First-principles data

Ag2Sn2Sr (space group I4/mmm) by r2SCAN meta-GGA -> formation enthalpy -0.4 eV atom⁻¹
Pd4Pt5In2Sn (space group P4/mmm) by r2SCAN meta-GGA -> ρ 15.03 g/cm3, signed distance to the hull of all other phases (positive above) 7 meV per atom, E_coh per atom 4.86 eV atom⁻¹, DOS(E_F) 0.69 per eV per atom
Ag2InY (space group Fm-3m) by phonons alone in PBEsol, at 300 K -> electron λ_mfp(300 K) 8.1 nm
LaInI4 (space group C2/m) by perturbation theory (r²SCAN) -> optical dielectric constant (AMSET input) 4.5